Formula	Space group	System	Functional	Remark	Calculated E_g [eV]
Sc4Sb2PS	P4/mmm, no. 123	in the Sc4Sb2PSe lattice	DFT-HSE06	-	0.00
ordered Sr0.5Ca0.5PdAl2Si	C2, no. 5	under biaxial strain of +1.2% in the (100) plane	DFT-r2SCAN	-	0.00
ScAsSb	P4/nmm, no. 129	-	HSE12s+SOC	-	0.00
PbGe6Se3Te4	R3m	-	optB88-vdW	-	0.57
ZnInAsSe	R3m	+4.5% biaxial strain in the (0001) plane, other dimensions held	WC	-	0.00
barium platinum oxide (BaPt4O8)	R-3m, no. 166	-	DFT-PBEsol	doubtful: a missing or small moment may come from starting with too little spin, or none	0.00
YInC3N6	Cm, no. 8	-	DD-PBE0	-	3.23
yttrium bismuth oxide (YBiO4)	I41/amd, no. 141	under biaxial strain of -1.6% in the (001) plane	DFT (LDA)	-	0.88